Computed values

Ba$_{4}$GeBr$_{4}$ (C2/m, no. 12) by PET-MAD-S 1.6 (machine-learned potential) (remark: without LO-TO splitting) => highest Γ-point phonon frequency 146 cm⁻¹
Zr$_{2}$NbRh (P4/mmm, no. 123) by GGA-PBEsol (remark: without LO-TO splitting) => highest Γ-point phonon frequency 218 cm⁻¹